{"compound": "tin copper oxide (SnCuO₂)", "space_group": "P4mm, #99", "method": "DFT (LDA)", "volume per atom [Å^3/atom]": 14.5}
{"compound": "Pb2SeTe", "space_group": "P4/mmm", "method": "DFT-PBE", "volume per atom [Å^3/atom]": 32.7}
{"compound": "intermetallic W₂Ni", "space_group": "I4/mmm, #139", "method": "RPBE", "volume per atom [Å^3/atom]": 14.7}
{"compound": "magnesium tantalum niobium oxide (MgTaNbO₆)", "space_group": "P4̄2₁m, #113", "method": "PET-OMAD-S (machine-learned potential)", "volume per atom [Å^3/atom]": 11.4}
{"compound": "tantalum niobium vanadium carbide (TaNb₃V₂C₆)", "space_group": "C2/m, #12", "method": "PET-MAD-S 1.6 (machine-learned potential)", "volume per atom [Å^3/atom]": 10.6}
{"compound": "intermetallic KIn₂Ga", "space_group": "F4̄3m, #216", "method": "DFT-PBEsol", "volume per atom [Å^3/atom]": 25.3}
{"compound": "PbSiGe₂", "space_group": "R3m, #160", "method": "DFT-PBE", "volume per atom [Å^3/atom]": 27.2}
{"compound": "MgGeTe₃", "space_group": "Pm, #6", "method": "DFT-PBEsol", "volume per atom [Å^3/atom]": 28.8}